Calculations on rhombohedral CaPd4O8 (R-3m) ((0001) plane strained biaxially by -3%) with LDA (remark: doubtful: the average over energy may be far from the value at the Fermi level itself, and can even change the other way) yield a density of states within about 0.4 eV of the Fermi energy of 0.803 states/eV per atom.

With HSE06, we obtain for TaTiCo3Cu (R3m) (+2.4% uniaxial strain along [0001]) a calculated VBM–CBM gap of 0.00 eV.